the gas-phase protolysis SiH3N(CH3)2 + CH3C(O)OH → SiH3OC(CH3)(O) + HN(CH3)2 by ωB97X-D3(BJ) → activation entropy ΔS‡ at 298 K and 1 bar for the singlet pathway from isolated reactants -183.5 J/(mol K), ZPE(TS) − ΣZPE(isolated reactants) for the singlet path -1.6 kJ/mol
Si(CH$_3$)$_2$(N(CH$_3$)$_2$)(OCH$_3$) + CH$_3$OH → Si(CH$_3$)(N(CH$_3$)$_2$)(OCH$_3$)$_2$ + CH$_4$ (gas phase) by ωB97X-D3(BJ) → activation entropy ΔS‡ at 298 K and 1 bar for the singlet pathway from isolated reactants -196.1 J/(mol K), ZPE(TS) − ΣZPE(isolated reactants) for the singlet path -0.4 kJ/mol
vapor-phase conversion of Si(CH$_3$)$_4$ and CH$_3$ into Si(CH$_2$)(CH$_3$)$_3$ and CH$_4$ by an abstraction mechanism by ωB97X-D3(BJ) → entropy of the doublet transition state relative to the separated reactants at 298 K and 1 bar -107.2 J/(mol K), ΔE$_{ZPE}$ (doublet TS minus separated reactants) -2.7 kJ/mol
gas-phase protolysis MnCp2 + CH3CH2OH → Mn(CH3CH2O)Cp + CpH by ωB97X-D3(BJ) (remark: a ground state's spin is unsure) → activation entropy at 298 K and 1 bar (from separated reactants, sextet path) -167.9 J/(mol K), zero-point contribution to the activation enthalpy (from separated reactants, sextet path) -9.0 kJ/mol
gas-phase formation of GeCl(NH$_2$)$_3$ and HCl from GeCl$_2$(NH$_2$)$_2$ and NH$_3$ by protonolysis by ωB97X-D3(BJ) → activation entropy ΔS‡ at 298 K and 1 bar for the singlet pathway from isolated reactants -158.6 J/(mol K), ZPE(TS) − ΣZPE(isolated reactants) for the singlet path -3.4 kJ/mol
the gas-phase ligand exchange V(N(CH3)2)4 + SiH2Cl2 → V(N(CH3)2)3Cl + SiH2ClN(CH3)2 by ωB97X-D3(BJ) → entropy of the doublet transition state relative to the separated reactants at 298 K and 1 bar -205.5 J/(mol K), ΔE$_{ZPE}$ (doublet TS minus separated reactants) 12.8 kJ/mol
gas-phase formation of BCl$_2$PH$_2$ and HCl from BCl$_3$ and PH$_3$ by protonolysis by ωB97X-D3(BJ) → activation entropy ΔS‡ at 298 K and 1 bar for the singlet pathway from isolated reactants -130.4 J/(mol K), ZPE(TS) − ΣZPE(isolated reactants) for the singlet path -2.7 kJ/mol
gas-phase formation of W(CH$_3$O)$_2$Cl$_3$ and HCl from W(CH$_3$O)Cl$_4$ and CH$_3$OH by protonolysis by ωB97X-D3(BJ) → entropy of the doublet transition state relative to the separated reactants at 298 K and 1 bar -177.7 J/(mol K), ΔE$_{ZPE}$ (doublet TS minus separated reactants) -7.0 kJ/mol
gas-phase oxidative addition CuCp + H2O → CuHCp(OH) by ωB97X-D3(BJ) → activation entropy ΔS‡ at 298 K and 1 bar for the singlet pathway from isolated reactants -124.2 J/(mol K), ZPE(TS) − ΣZPE(isolated reactants) for the singlet path -3.9 kJ/mol
the gas-phase protolysis PtClI(CO)2 + HI → PtI2(CO)2 + HCl by ωB97X-D3(BJ) → activation entropy ΔS‡ at 298 K and 1 bar for the singlet pathway from isolated reactants -147.0 J/(mol K), ZPE(TS) − ΣZPE(isolated reactants) for the singlet path -3.3 kJ/mol
gas-phase oxidative addition of CH$_3$OH to Pt(CH$_3$)$_2$(CO)$_2$ to form PtH(CH$_3$O)(CH$_3$)$_2$(CO)$_2$ by ωB97X-D3(BJ) → activation entropy ΔS‡ at 298 K and 1 bar for the singlet pathway from isolated reactants -173.8 J/(mol K), ZPE(TS) − ΣZPE(isolated reactants) for the singlet path -6.7 kJ/mol
gas-phase reaction Mo((CH3)3CN)2(N(CH3)2)2 + SiH3OH → Mo((CH3)3CNH)((CH3)3CN)(N(CH3)2)2(OSiH3), second reactant: a molecular model of a lone silanol, in its smallest model; surface modeled: silica by ωB97X-D3(BJ) → activation entropy ΔS‡ at 298 K and 1 bar for the singlet pathway from isolated reactants -195.1 J/(mol K), ZPE(TS) − ΣZPE(isolated reactants) for the singlet path -2.5 kJ/mol